DFT results

[PBEsol] Sn2Rh (space group Cmce): DOS within ~0.4 eV of EF = 0.379 states/eV per atom
[HSE06] CdZrMg (space group P4/nmm): stiffness matrix element C33 = 73.63 GPa, stiffness matrix element C44 = 61.10 GPa, polycrystalline longitudinal sound velocity = 4.307 km s⁻¹